DFT results

r2SCAN meta-GGA run on wurtzite ZnO (space group P63mc), Cu on Zn's site next to a vacancy of O, net spin 0 μB at charge +1 and 1 μB at charge 0 (remark: one charge is never the lowest (negative U); one vibration describes it poorly; from an extrapolated curve; such values missed their lab check) finished: Huang Rhys factor (charge 0, from the geometry of charge +1) = 70
DD-PBE0 on HSE06 geometries run on 4H-SiC (space group P63mc), F on C's site next to Si on C's site, 4H polytype, charge 0, spin 1/2, on the quasi-cubic site of C and the quasi-cubic site of C, about C1 symmetry, nucleus: Si with 3 C at 1.86 to 1.88 Å, with the most spin (remark: the isotropic part lacks core polarization) finished: isotropic ²⁹Si hyperfine coupling a = -390 MHz, axial ²⁹Si hyperfine coupling b (A∥ = a + 2b) = -53.8 MHz
r2SCAN on HSE06 geometries run on monoclinic HfO2 (space group P21/c), S on O's site next to W on Hf's site, charge +1, spin 1/2, on the O site with 4 Hf at a mean 2.20 Å, about C1 symmetry, nucleus: Hf with 6 O at 2.00 to 2.36 Å and 1 S at 2.48 Å, 3.77 Å from the atom with the most spin (remark: hardly checked against measurements for such a metal; the isotropic part lacks core polarization) finished: isotropic ¹⁷⁷Hf hyperfine coupling a = 17.2 MHz, axial ¹⁷⁷Hf hyperfine coupling b (A∥ = a + 2b) = 0.91 MHz
r2SCAN+rVV10 run on ZrO₂(1̄11) (monoclinic, hydroxylated, bridging OH at 4.5 nm⁻²), surface O atom (bonded to Zr, and to Ta of the adsorbate; 0.3 Å above the adsorbate-free surface's top heavy atom) beside the adsorbed product of the step O-H* + TaCl5 → O-TaCl4* + HCl, adsorbate coverage of 0.75 per nm² (remark: the product may have lower forms) finished: bond length O-Zr = 2.22 Å, bond length O-Ta (to the adsorbate) = 1.80 Å
rev-vdW-DF2//r2SCAN+rVV10 run on α-cristobalite SiO₂(101) slab with a surface concentration of 4.9 F atoms per nm², ligand transfer F* + Si(CH3)3(OCH3) → OCH3* + SiF(CH3)3, which hands OCH3 to a top Si atom (originally bonded to 3 O and 1 F), surface unit cell of 1.63 nm² (remark: r2SCAN+rVV10 missed its lab check on barriers; a higher saddle may lie on the way) finished: activation barrier (from the adsorbed state) = 1.15 eV, transition-state energy (relative to the separated reactants) = 0.77 eV, reverse barrier (from the adsorbed products) = 1.30 eV, overall barrier (largest rise from any state to a later one, desorption included) = 1.15 eV
r2SCAN+rVV10//rev-vdW-DF2 run on CH3CH2O adsorbed on Rh(111) precovered with 1.3 hfac per nm², 1.57 nm² cell, hfac: hexafluoroacetylacetonate (remark: the same calculation in rev-vdW-DF2 missed its lab check on clean surfaces; the slab's lower magnetic state isn't used; the clean surface's cell may differ in width) finished: change in adsorption energy from the clean surface (positive if weaker) = -0.21 eV
PBE0-D3(BJ)/SMD//B3LYP-D4 with no outer waters run on aqueous conversion of [Sn(C2H9N2)(OH)(H2O)3]²⁺ (roughly square pyramidal, singlet, ligand bound by 1 amine N, protonated at amine N) to [Sn(C2H9N2)(OH)(H2O)2]²⁺ (seesaw, singlet, ligand bound by 1 amine N, protonated at amine N), balanced by liquid water; ligand, in any protonation state: ethylenediamine (remark: not checked against measurements) finished: standard Gibbs energy change at 25 °C = -8.8 kJ/mol
r2SCAN meta-GGA run on amorphous 2:1:2 indium-gallium-zinc oxide, In atom (with a share of the trapped electrons; neighbours O at 2.12, 2.22 and 2.29 Å; nearest metal Ga at 2.73 Å; 1.62 Å from the defect) at an O vacancy holding one H (charge -1; as H on metal; the missing O was bonded to 2 In and 1 Ga; nearest metals Ga at 1.6 Å, In at 1.6 Å, In at 2.8 Å, Ga at 3.2 Å and Zn at 3.5 Å) (remark: a learned potential made the glass; it may ionize in a larger cell; metals trap two of the electrons, and in HSE06 such forms are almost never as stable as charge +1) finished: gain of s electrons in the atom's sphere (relative to the same atom without the defect) = 0.24